DFT results

Crystal	Case	Functional	Remark	log10 of the forward rate constant (s⁻¹) from the ZPE-corrected barrier at 125 °C	log10 of the forward rate constant (s⁻¹) from the ZPE-corrected barrier at 400 °C
near-interface Ge dangling bond with three Ge–Si back bonds in the SiO₂/unstrained Si₀.₇₅Ge₀.₂₅(001) system	0.5 Å into the Si0.75Ge0.25 from interface 2, total charge 0, reaction: Ge• + H2O → Ge-OH + H	r²SCAN + transition-state theory with a kT/h prefactor	one path at one site in one model; the released atom ends up bonded, not free; an end point may not be fully relaxed; not checked against measurements	-6.9	1.4